{"compound": "single Pb atom on free-standing ML 1H-WSe2 with one empty Se column", "system": "at the saddle point for penetration through the sheet", "method": "r2SCAN+rVV10", "distance from the sheet's mid-plane [Å]": 1.36, "Pb Bader charge [e]": 0.16, "Hirshfeld moment on Pb [μB]": 0.00, "total spin moment M_tot [μB]": 0, "shortest lead–tungsten distance [Å]": 2.78, "deformation energy, E_def, of the 2D sheet [eV]": 4.13}
{"compound": "gas-phase reaction MoMe6 + NH3 → MoMe5(NH2) + CH4", "method": "ωB97M(2)//PBE0-D3(BJ)", "remark": "not checked against measurements; the barrier from the reactants' complex may be much higher", "single-step enthalpy of the transition state relative to separated reactants at 298 K [kJ/mol]": 73.5}
{"compound": "supported Ni_6 cluster on bare NiAl(110)", "system": "putative global minimum, unreacted with the surface", "method": "r2SCAN+rVV10", "remark": "this method missed its lab check; the program warned about an electronic state", "detachment energy of one atom to an isolated adatom [eV]": 0.68}
{"compound": "amorphous oxide with a metal composition of In:Ga:Zn = 5:1:6", "system": "Zn atom (bonded to 4 O; 3.75 Å from the defect) at an O vacancy (charge +2; the missing O was bonded to 2 In and 2 Zn; nearest metals Zn at 2.3 Å, In at 2.4 Å, Zn at 2.5 Å, In at 2.6 Å and Zn at 3.0 Å)", "method": "HSE06 on r2SCAN geometries", "remark": "such values missed their lab check; a learned potential made the glass", "QCC C_Q for Zn-67 [MHz]": -17.6}
{"compound": "gas-phase reaction La(NHMe)3 → La(NHMe)2 + NHMe", "method": "a collision-limit estimate on PBE0-D3(BJ)", "remark": "not checked against measurements", "log10 of an upper bound on the high-pressure rate constant in s⁻¹ at 200 °C": -18.5, "log10 of an upper bound on the high-pressure rate constant in s⁻¹ at 300 °C": -11.9, "log10 of an upper bound on the high-pressure rate constant in s⁻¹ at 400 °C": -7.2}
{"compound": "α-cristobalite SiO2(101) with 4.9 Q³ silanols/nm²", "system": "C atom (in C6H17HfN2; bonded to 3 H and C; one of 2 alike) of the adsorbed product of the step O-Hf(NEtMe)3* + H2 → O-HfH(NEtMe)2* + HNEtMe (earlier: Hf(NEtMe)4 binds at O-H and loses NEtMe as HNEtMe), at a coverage of 0.61/nm²", "method": "r2SCAN+rVV10", "remark": "the product may have lower forms", "d(C–H) [Å]": 1.09, "bonded C–C distance [Å]": 1.52, "height along the surface normal, measured from the adsorbate-free slab's topmost heavy atom [Å]": 1.7}
{"compound": "Ir(111) with a quarter monolayer of O adsorbed at fcc hollows in a (2×2) pattern", "system": "surface Ir atom (bonded to O and 9 Ir, and to Zn of the adsorbate; 1.2 Å below the adsorbate-free surface's top heavy atom; one of 3 alike) beside reacted ZnEt2 (split into C2H5Zn (on Ir) and C2H5 (on Ir)), at a coverage of 0.98/nm²", "method": "r2SCAN ΔSCF on r2SCAN+rVV10 geometries", "remark": "its lab check passed, but had no case like this; other products may be lower", "Ir 4f7/2 core-level binding energy relative to EF (calibrated against one experimental peak) [eV]": 60.64, "Ir 4f7/2 CLS relative to the substrate component [eV]": -0.17, "initial-state contribution to the Ir 4f7/2 core-level shift relative to the substrate peak [eV]": -0.23, "relaxation contribution to the Ir 4f7/2 chemical shift with respect to the substrate peak [eV]": 0.06}
{"compound": "gaseous 4-MeC6H4NH2", "system": "name: 4-methylaniline", "method": "ωB97M-V without VV10//ωB97X-D3(BJ)", "electric dipole moment [D]": 1.23, "isotropic static electronic polarizability [Å³]": 14.1}
{"compound": "otherwise H-terminated 4H-SiC(0001) with bilayer steps", "system": "reaction C2H4(g) → C2H4* (addition to dangling bonds; one C atom bonds to each site) at an atom of a step's edge and the lower terrace's nearest (bare C and bare Si), lateral cell area of 2.62 nm²", "method": "rev-vdW-DF2//r2SCAN+rVV10", "remark": "not checked against measurements", "reactant adsorption energy (negative if bound) [eV]": -0.24, "E(product) − E(separated reactants) [eV]": -3.79}
{"compound": "amorphous Ga-Zn oxide (Ga:Zn = 1:1)", "system": "O atom (bonded to 1 Ga and 3 Zn at 1.83 to 2.07 Å), defect-free, quenched sample 1", "method": "r2SCAN", "remark": "such values missed their lab check; a learned potential made the glass", "¹⁷O C_Q [MHz]": 2.76, "quadrupole asymmetry parameter η": 0.74}
{"compound": "bare Mo(110) slab", "system": "reaction MoCl5 → MoCl5* (between the inhibitors) at a full inhibitor layer of 1-octanethiol (bound by OctSH → C8H17S* + ½ H2; 5.9 per nm²), less one molecule per cell,, slab cell with a surface area of 1.54 nm²", "method": "optB88-vdW//r2SCAN+rVV10", "remark": "not checked against measurements; the inhibitors move aside, over an unknown barrier; the reference layer relaxed to a lower form; the top may be a constrained point on the way into the layer", "TS energy relative to separated reactants [eV]": -0.32}
{"compound": "bare W(110) slab", "system": "tetrakis(dimethylamido)hafnium adsorbed on a full inhibitor layer of CF3COOH (bound by CF3COOH → C2OF3* + O* + ½ H2; 3.4 per nm²), less one molecule per cell,, slab cell with a surface area of 1.48 nm²", "method": "optB88-vdW//r2SCAN+rVV10", "remark": "not checked against measurements; the adsorbed precursor is ionized, so this holds only at about one per cell", "adsorption energy for molecular (undissociated) adsorption, negative if favorable [eV]": -1.67}